compound & symmetry & case & theory & result \\
\hline
AgCoS$_{2}$ & R-3m, #166 & - & HSE06 + spin-orbit coupling & Seebeck coefficient S$_{a}$ of the undoped material at 600 K -287 uV/K; Seebeck coefficient S$_{a}$ of the undoped material at 900 K -203 uV/K; Seebeck coefficient S$_{c}$ of the undoped material at 600 K -648 uV/K; Seebeck coefficient S$_{c}$ of the undoped material at 900 K -524 uV/K \\
tetragonal barium tungstate & - & at 300 K & r²SCAN & phonon frequency at which cumulative κ$_{lat}$ reaches 50% of the total 43 1/cm; phonon frequency at which cumulative κ$_{lat}$ reaches 90% of the total 146 1/cm \\